First-principles data

## OH-terminated α-cristobalite SiO2(101), 4.9 single SiOH/nm², reaction O-InMe2* + H2O + H2O → O-InMe(OH)* + CH4 + H2O (co-reactant's ligand exchange; following O-H* + InMe3 → O-InMe2* + CH4; the grafted In is bonded to one O and one OH of the surface), lateral cell area of 1.63 nm²
transition-state theory on RPBE//r2SCAN+rVV10 results
remark: r2SCAN+rVV10 missed its lab check on barriers
log10 of the rate constant in s⁻¹ from the adsorbed state at 100 °C: 1.3
log10 of the rate constant in s⁻¹ from the adsorbed state at 200 °C: 3.7
log10 of the rate constant in s⁻¹ from the adsorbed state at 300 °C: 5.3
log10 of the rate constant in s⁻¹ from the adsorbed state at 400 °C: 6.5

## β-Si3N4(0001) (NH2: 6.0 nm⁻², NH: 6.0 nm⁻²), etch step (*N)2SiF2 + HF(g) + MeOH(g) → (*N)SiF3 + *NH + CH3OH(g) (HF breaking the Si-N back bond, with MeOH as the proton's relay; once the site has reacted with 1 HF; the site also has a dative bond to *NH2), 1.50 nm² slab model
transition-state theory on HSE06-D3(BJ)//r2SCAN+rVV10 results
remark: r2SCAN+rVV10 missed its lab check on barriers; a lower adsorbed state, with the proton already passed, may exist; a lower path may exist
log10 of the rate constant in s⁻¹ for reaction from the adsorbed state at 25 °C: -9.3
log10 of the rate constant in s⁻¹ for reaction from the adsorbed state at 250 °C: -0.4
log10 of the rate constant in s⁻¹ for reaction from the adsorbed state at 600 °C: 4.4

## otherwise clean Si(001)-2x1 strained in plane by −3.0%, reaction PH2* → PH* + H* (decomposition of an adsorbed fragment; the group's H moves to a surface Si atom that is two bonds from its site, and its P atom bonds to a surface Si atom that is two bonds from its site) at the two atoms of one dimer (Si-PH2 and Si-H), lateral cell area of 2.22 nm²
transition-state theory on r2SCAN+rVV10 results
remark: this method missed its lab check on barriers; a bare dimer is flat rather than buckled in some state
log10[k(400 °C)/s⁻¹]: 6.8
log10[k(600 °C)/s⁻¹]: 8.2
log10[k(800 °C)/s⁻¹]: 9.0
log10[k(1000 °C)/s⁻¹]: 9.6

## otherwise clean Si(001)-2×1 with one Ge atom occupying the closest equivalent top site that is not bonded to the site, reaction SiH2* → SiH* + H* (decomposition of an adsorbed fragment; the group's H moves to a surface Si atom that is two bonds from its site) bridging the two atoms of one dimer (Si and Si), lateral cell area of 2.36 nm²
transition-state theory on RPBE//r2SCAN+rVV10 results
remark: r2SCAN+rVV10 missed its lab check on barriers; the path was followed in a higher electronic state
log10[k(400 °C)/s⁻¹]: 5.7
log10[k(600 °C)/s⁻¹]: 7.4
log10[k(800 °C)/s⁻¹]: 8.5
log10[k(1000 °C)/s⁻¹]: 9.2

## hydroxylated m-HfO2(-111) with 2.3 terminal and 2.3 bridging OH groups per nm², reaction O-H* + O-HfI3* → (O)2HfI2* + HI (later ligand exchange; following O-H* + HfI4 → O-HfI3* + HI; the grafted Hf is bonded to two O and one OH of the surface), lateral cell area of 1.31 nm²
transition-state theory on ωB97M-V//r2SCAN+rVV10 results
remark: r2SCAN+rVV10 missed its lab check on barriers; the products lie above the transition state
log10[k(100 °C)/s⁻¹]: -4.2
log10[k(200 °C)/s⁻¹]: -0.5
log10[k(300 °C)/s⁻¹]: 1.9
log10[k(400 °C)/s⁻¹]: 3.6

## hydroxylated (001) surface of anatase TiO2, bearing 4.7 terminal OH groups per square nanometre, reaction O-H* + (O)2TiCl2* → (O)3TiCl* + HCl (later ligand exchange; following O-H* + TiCl4 → O-TiCl3* + HCl and then O-H* + O-TiCl3* → (O)2TiCl2* + HCl; the grafted Ti is bonded to two O of the surface), lateral cell area of 1.28 nm²
transition-state theory on HSE06-D3(BJ)//r2SCAN+rVV10 results
remark: r2SCAN+rVV10 missed its lab check on barriers; may be largely strain
log10[k(100 °C)/s⁻¹]: -4.9
log10[k(200 °C)/s⁻¹]: -1.5
log10[k(300 °C)/s⁻¹]: 0.8
log10[k(400 °C)/s⁻¹]: 2.4

## otherwise H-covered Si(001)-2×1, with one Ga atom just under the site, reaction SiH2Cl2(g) → SiH2Cl* + Cl* (dissociative adsorption) at the two atoms of one dimer (bare Si and bare Si), 2.36 nm² cell
transition-state theory on HSE06-D3(BJ)//r2SCAN+rVV10 results
remark: r2SCAN+rVV10 missed its lab check on barriers
log10 of the rate constant in s⁻¹ from the adsorbed state at 800 °C: 9.7
log10 of the rate constant in s⁻¹ from the adsorbed state at 1000 °C: 10.1

## bare Ru(0001), reaction OMe* → O* + CH3* (ligand's decomposition on a metal; following MeOH → OMe* + H), 1.01 nm² cell
transition-state theory on RPBE//r2SCAN+rVV10 results
log10[k(100 °C)/s⁻¹]: -4.1
log10[k(200 °C)/s⁻¹]: -0.5
log10[k(300 °C)/s⁻¹]: 1.9
log10[k(400 °C)/s⁻¹]: 3.6

## Cu(100) with 1.0 Cl/nm² on the terrace, etch step *CuCl + *Cl → CuCl2(g) (the Cu is an adatom, and takes Cl from the terrace), A = 1.01 nm² per surface cell
transition-state theory on r2SCAN+rVV10 results
remark: not checked against measurements; a higher saddle may lie on the way; the products lie above the transition state
lg(k/s⁻¹) for passage over the barrier at 25 °C: 9.6
lg(k/s⁻¹) for passage over the barrier at 250 °C: 11.0
lg(k/s⁻¹) for passage over the barrier at 600 °C: 11.7

## otherwise H-terminated Si0.75Ge0.25(001)-(2×1), coherently strained to Si (−1.0% strain), reaction SiHCl3(g) → SiHCl2* + Cl* (dissociative adsorption) at the two atoms of one dimer (bare Si and bare Si), lateral cell area of 2.36 nm²
transition-state theory on ωB97M-V//r2SCAN+rVV10 results
remark: r2SCAN+rVV10 missed its lab check on barriers; one random arrangement of the alloy
log10 of the rate constant in s⁻¹ from the adsorbed state at 800 °C: 10.8
log10 of the rate constant in s⁻¹ from the adsorbed state at 1000 °C: 11.0

## adsorbate-free Mo(110), reaction OH* → O* + H* (ligand's decomposition on a metal; following H2O → OH* + H), lateral cell area of 1.12 nm²
transition-state theory on RPBE//r2SCAN+rVV10 results
log10[k(100 °C)/s⁻¹]: 6.4
log10[k(200 °C)/s⁻¹]: 7.8
log10[k(300 °C)/s⁻¹]: 8.7
log10[k(400 °C)/s⁻¹]: 9.4

## Co(0001) with 7.1 Cl/nm² on the terrace, etch step *CoCl2 + *Cl → CoCl3(g) (the Co is an adatom, and takes Cl from the terrace), A = 0.84 nm² per surface cell
transition-state theory on rev-vdW-DF2//r2SCAN+rVV10 results
remark: not checked against measurements; the products lie above the transition state
log₁₀ k at 25 °C (k in s⁻¹, from the initial state): 9.3
log₁₀ k at 250 °C (k in s⁻¹, from the initial state): 10.7
log₁₀ k at 600 °C (k in s⁻¹, from the initial state): 11.4

## clean Ge(001)-2×1, reaction P (second layer) + Ge (top layer) → P (top layer) + Ge (second layer) (direct exchange between the top two layers; the two bonded atoms swap places directly, with no adatom or vacancy to help), 2.56 nm² cell
transition-state theory on r2SCAN+rVV10 results
remark: not checked against measurements; its electronic state is in doubt
log10[k(300 °C)/s⁻¹], starting from an intermediate: -0.1
log10[k(400 °C)/s⁻¹], starting from an intermediate: 2.0
log10[k(500 °C)/s⁻¹], starting from an intermediate: 3.4

## hydroxylated (0001) surface of hexagonal La2O3 with 10.0 OH groups per nm², reaction O-H* + AlMe2Cl → O-AlMeCl* + CH4 (first ligand exchange), lateral cell area of 1.20 nm²
transition-state theory on r2SCAN+rVV10 results
remark: this method missed its lab check on barriers; a higher saddle may lie on the way; a lower path may exist
log10 of the rate constant in s⁻¹ from the adsorbed state at 100 °C: 0.8
log10 of the rate constant in s⁻¹ from the adsorbed state at 200 °C: 3.2
log10 of the rate constant in s⁻¹ from the adsorbed state at 300 °C: 4.8
log10 of the rate constant in s⁻¹ from the adsorbed state at 400 °C: 5.9

## fluorinated (010)-oriented beta-phase Ga2O3, fluorine areal density 11.6×10¹⁴ cm⁻², ligand transfer F* + AlH(CH3)2 → H* + AlF(CH3)2, which hands H to a top Ga atom (originally bonded to 3 F and 2 O), A = 1.37 nm² per surface cell
transition-state theory on HSE06-D3(BJ)//r2SCAN+rVV10 results
remark: r2SCAN+rVV10 missed its lab check on barriers; a lower path may exist; the products lie above the transition state; the surface is metastable, as it has a lower form
log10 of the rate constant (s⁻¹) from the adsorbed state at 150 °C: 7.3
log10 of the rate constant (s⁻¹) from the adsorbed state at 250 °C: 8.3
log10 of the rate constant (s⁻¹) from the adsorbed state at 350 °C: 9.0

## adsorbate-free Ta(110), reaction Ru(dmbd)(CO)3 → Ru(dmbd)(CO)2* + CO* (dissociative adsorption; dmbd = 2,3-dimethylbutadiene), lateral cell area of 1.23 nm²
transition-state theory on r2SCAN+rVV10 results
remark: this method missed its lab check on barriers
log10 of the rate constant in s⁻¹ from the adsorbed state at 100 °C: 7.0
log10 of the rate constant in s⁻¹ from the adsorbed state at 200 °C: 8.2
log10 of the rate constant in s⁻¹ from the adsorbed state at 300 °C: 9.1
log10 of the rate constant in s⁻¹ from the adsorbed state at 400 °C: 9.6

## OH-terminated α-Al2O3(0001) with a bridging-OH coverage of 15.3 per nm², reaction O-H* + Hf(NEt2)4 → O-Hf(NEt2)3* + HNEt2 (first ligand exchange), lateral cell area of 1.37 nm²
transition-state theory on rev-vdW-DF2//r2SCAN+rVV10 results
remark: r2SCAN+rVV10 missed its lab check on barriers; a higher saddle may lie on the way
log10 of the rate constant in s⁻¹ from the adsorbed state at 100 °C: 3.9
log10 of the rate constant in s⁻¹ from the adsorbed state at 200 °C: 5.8
log10 of the rate constant in s⁻¹ from the adsorbed state at 300 °C: 7.0
log10 of the rate constant in s⁻¹ from the adsorbed state at 400 °C: 7.8

## amorphous InGaZnO4 with 6.9 OH per nm², reaction O-H* + O-ZnEt* → (O)2Zn* + C2H6 (later ligand exchange; following O-H* + ZnEt2 → O-ZnEt* + C2H6; the grafted Zn is bonded to two O of the surface), 1.16 nm² cell
transition-state theory on rev-vdW-DF2//r2SCAN+rVV10 results
remark: r2SCAN+rVV10 missed its lab check on barriers; a higher saddle may lie on the way; may be largely strain; one patch of a glass that a learned potential made
log10[k(100 °C)/s⁻¹]: -8.3
log10[k(200 °C)/s⁻¹]: -3.9
log10[k(300 °C)/s⁻¹]: -1.0
log10[k(400 °C)/s⁻¹]: 1.0

## fluorinated (-111)-oriented slab of monoclinic ZrO2 with 18.0 × 10¹⁴ fluorine atoms per cm², ligand transfer F* + AlCl3 → Cl* + AlFCl2, which hands Cl to a top Zr atom (originally bonded to 5 F and 3 O), A = 1.33 nm² per surface cell
transition-state theory on HSE06-D3(BJ)//r2SCAN+rVV10 results
remark: r2SCAN+rVV10 missed its lab check on barriers; a higher saddle may lie on the way; the products lie above the transition state; the starting site has a lower form; the surface is metastable, as it has a lower form
log10 of the rate constant (s⁻¹) from the adsorbed state at 150 °C: 3.2
log10 of the rate constant (s⁻¹) from the adsorbed state at 250 °C: 4.9
log10 of the rate constant (s⁻¹) from the adsorbed state at 350 °C: 6.1

## 4H-polytype SiC, (0001) surface with bilayer steps, remaining dangling bonds terminated by H, reaction F* + H* → HF(g) (recombinative desorption) at two neighbouring atoms of a step's edge (C-F and C-H), lateral cell area of 2.62 nm²
transition-state theory on HSE06-D3(BJ)//r2SCAN+rVV10 results
remark: r2SCAN+rVV10 missed its lab check on barriers; a higher saddle may lie on the way; a spin crossing wasn't calculated; other bonds change too; the surface rearranged as it relaxed
log10[k(1100 °C)/s⁻¹]: 1.8
log10[k(1350 °C)/s⁻¹]: 3.8
log10[k(1600 °C)/s⁻¹]: 5.3

## otherwise hydrogen-terminated Si(001) 2x1 surface, reaction Cl* + H* → HCl(g) (recombinative desorption) at neighbouring atoms of two dimers in one row (Si-Cl and Sn-H), lateral cell area of 2.36 nm²
transition-state theory on HSE06-D3(BJ)//r2SCAN+rVV10 results
remark: r2SCAN+rVV10 missed its lab check on barriers; the products lie above the transition state; the saddle may be that of another motion
log10[k(400 °C)/s⁻¹]: -2.3
log10[k(600 °C)/s⁻¹]: 1.5
log10[k(800 °C)/s⁻¹]: 4.0
log10[k(1000 °C)/s⁻¹]: 5.7

## Re(0001) with 3.8 O per nm² on its terrace, etch step *ReO + *O → ReO2(g) (the Re is an adatom, and takes O from the terrace), 1.05 nm² cell
transition-state theory on RPBE//r2SCAN+rVV10 results
remark: not checked against measurements; the products lie above the transition state
lg(k/s⁻¹) for passage over the barrier at 25 °C: 2.2
lg(k/s⁻¹) for passage over the barrier at 250 °C: 6.5
lg(k/s⁻¹) for passage over the barrier at 600 °C: 8.8

## otherwise clean Ge(001)-2×1, reaction H* + H* → H2(g) (recombinative desorption) at the two atoms of one dimer (Ge-H and Sn-H), 2.56 nm² cell
transition-state theory on r2SCAN+rVV10 results
remark: this method missed its lab check on barriers; the surface rearranged as it relaxed
log10[k(300 °C)/s⁻¹]: 0.3
log10[k(400 °C)/s⁻¹]: 2.3
log10[k(500 °C)/s⁻¹]: 3.8

## W(110) with 3.5 F/nm² on the terrace, etch step *WF + *F → WF2(g) (the W is an adatom, and takes F from the terrace), A = 1.13 nm² per surface cell
transition-state theory on RPBE//r2SCAN+rVV10 results
remark: not checked against measurements; the products lie above the transition state
lg(k/s⁻¹) for passage over the barrier at 25 °C: 4.9
lg(k/s⁻¹) for passage over the barrier at 250 °C: 8.3
lg(k/s⁻¹) for passage over the barrier at 600 °C: 10.1